DFT results

| compound | system | method | remark | result |
|---|---|---|---|---|
| O monovacancy close to the am-SiO2/beta-Ga2O3(-201) heterointerface | site 2.9 Å inside β-Ga2O3, measured from interface 1, coordinated by 4 Ga | HSE06 | one site in one model; not converged with the cell's size; this method missed its lab check | effective correlation energy U_eff at charge state +1 -0.97 eV; effective correlation energy U_eff at charge state -1 -1.04 eV |
| HfO2/GaAs(110) interface with a nearby arsenic vacancy | GaAs side of interface 1 (upper (110) face, against HfO2), 0.9 Å deep, coordinated by 3 Ga + 1 Hf | HSE06 | one site in one model; includes a wider rearrangement of the stack; the defect moves or rebonds away from this site; not converged with the cell's size; this method missed its lab check | effective correlation energy U_eff at charge state -1 0.62 eV; effective correlation energy U_eff at charge state -2 -0.17 eV |
| Al_Si near the Si3N4/Al0.25Ga0.75N heterointerface on the polar faces | within amorphous Si3N4, 2.6 Å from interface 1 (Al0.25Ga0.75N (0001), metal face, against Si3N4), 4 N neighbours at the site | HSE06 | one site in one model; involves a charge at which the stack's own anions bond to each other; the defect moves or rebonds away from this site; not converged with the cell's size; this method missed its lab check | effective correlation energy U_eff at charge state +1 0.28 eV; effective correlation energy U_eff at charge state 0 -0.40 eV |
| Ge vacancy near the SiO2/strained Si0.75Ge0.25(001) interface (in-plane lattice parameter of Si) | in the Si0.75Ge0.25, 4.7 Å away from interface 2, site bonded to 1 germanium and 3 silicon atoms | r²SCAN | one site in one model; the defect moves or rebonds away from this site; not converged with the cell's size; the same calculation in HSE06 missed its lab check | effective correlation energy U_eff at charge state -2 0.69 eV |